[r²SCAN] Ba2RhPt3Ge4 [P-4m2]: spectral reflectance R(λ) at 450 nm = 44 %, spectral reflectance R(λ) at 550 nm = 50 %, spectral reflectance R(λ) at 633 nm = 61 %, spectral reflectance R(λ) at 650 nm = 62 %
[r²SCAN] hexagonal SrCu₆Ga₄ [P-6m2]: spectral reflectance R(λ) at 450 nm = 54 %, spectral reflectance R(λ) at 550 nm = 67 %, spectral reflectance R(λ) at 633 nm = 73 %, spectral reflectance R(λ) at 650 nm = 73 %
[r²SCAN] WRuIr6 [P4/mmm]: spectral reflectance R(λ) at 450 nm = 68 %, spectral reflectance R(λ) at 550 nm = 67 %, spectral reflectance R(λ) at 633 nm = 67 %, spectral reflectance R(λ) at 650 nm = 67 %
[r²SCAN] rhombohedral SrMg₂Zn₂Ge₂ [R-3m]: spectral reflectance R(λ) at 450 nm = 59 %, spectral reflectance R(λ) at 550 nm = 51 %, spectral reflectance R(λ) at 633 nm = 54 %, spectral reflectance R(λ) at 650 nm = 53 %